Simulation summary

r²SCAN with HSE06 band edges gives carbon substituting for arsenic (CAs) in PtSi<sub>3</sub>As<sub>2</sub> [P1] (site 1a at 0.94 0.56 0.59, in the growth that favours it most) an E<sub>form</sub> (E<sub>F</sub> at midgap) of 2.10 eV.

r²SCAN+rVV10 with HSE06 band edges predicts that fluorine substituting for sulfur (FS) in Cd<sub>4</sub>Te<sub>3</sub>S [Pmn2<sub>1</sub>] (in the growth that favours it most) has an E<sub>form</sub> (E<sub>F</sub> at midgap) of 0.90 eV.

r²SCAN with HSE06 band edges gives C on P's site in MgBeSi2P4 [I-4] (in the growth that favours it most) (remark: further charges may be stable) an E<sub>form</sub> (E<sub>F</sub> at midgap) of 2.05 eV.

r²SCAN with HSE06 band edges gives a zinc vacancy (VZn) in Zn<sub>2</sub>Si<sub>2</sub>As<sub>3</sub>P [C2] (in the growth that favours it most) (remark: further charges may be stable) an E<sub>form</sub> (E<sub>F</sub> at midgap) of 1.21 eV.

r²SCAN with HSE06 band edges gives an interstitial hydrogen atom (H<sub>i</sub>) in Sr<sub>3</sub>Co(CN)<sub>3</sub> [P6<sub>3</sub>/m] (in the growth that favours it most) (remark: further charges may be stable) an E<sub>form</sub> (E<sub>F</sub> at midgap) of 0.51 eV.

r²SCAN with HSE06 band edges predicts that fluorine substituting for sulfur (FS) in kiddcreekite Cu<sub>6</sub>SnWS<sub>8</sub> (site 16e at 0.38 0.38 0.38, in the growth that favours it most) has an E<sub>form</sub> (E<sub>F</sub> at midgap) of 1.12 eV.

r²SCAN with HSE06 band edges gives antimony substituting for selenium (SbSe) in CuAuSe<sub>4</sub> [P2<sub>1</sub>/m] (site 4f at 0.1 0.5 0.31, in the growth that favours it most) an E<sub>form</sub> (E<sub>F</sub> at midgap) of 1.35 eV.

r²SCAN with HSE06 band edges predicts that an interstitial hydrogen atom (H<sub>i</sub>) in Sr<sub>3</sub>Ga<sub>4</sub>O<sub>9</sub> [P-1] (in the growth that favours it most) has an E<sub>form</sub> (E<sub>F</sub> at midgap) of 0.29 eV.